r²SCAN ΔSCF on r²SCAN+rVV10 geometries gives a surface Ru atom (bonded to H and 9 Ru, and to Si of the adsorbate; 0.1 Å above the adsorbate-free surface's top heavy atom; one of 3 alike) beside intact adsorbed SiH3 on uncovered (0001) face of ruthenium (θ = 0.99 nm⁻²) (remark: its lab check passed, but had no case like this; at best metastable, as a reacted form is lower) a BE(Ru 3d5/2) relative to the Fermi edge with single-line experimental calibration of 279.71 eV, an E_B(Ru 3d5/2) − E_B(substrate Ru 3d5/2) of -0.28 eV, an initial-state contribution to the Ru 3d5/2 core-level shift relative to the substrate peak of -0.34 eV and a screening component of the substrate-referenced ruthenium 3d5/2 binding-energy shift of 0.06 eV.

PBEsol ΔSCF on r²SCAN+rVV10 geometries predicts that a surface Ru atom (bonded to 6 Al and 4 Ru, and to S of the adsorbate; 0.2 Å above the adsorbate-free surface's top heavy atom) beside reacted SF6 (split into F3S (on Ru), 2 × F (on Al and Ru) and F (on Al)) on clean RuAl(110) surface (θ = 1.00 nm⁻²) (remark: its lab check passed, but had no case like this; its calibration, in a metal, may not carry over; other products may be lower) has a BE(Ru 3d5/2) relative to the Fermi edge with single-line experimental calibration of 279.43 eV.